Simulation summary

With r2SCAN, we obtain for Zr4AuGaC2 (space group P-6m2) a calculated band gap of 0.0 eV. With HSE06, we obtain for C14H12N4 (space group P-1, no. 2) a calculated band gap of 3.5 eV. Calculations on RbMo2PoO8 (space group C2/c, no. 15) with r2SCAN yield a calculated band gap of 0.0 eV. Calculations on NaNiPS4 (space group I4/mcm, no. 140) with HSE06 yield a calculated band gap of 2.6 eV.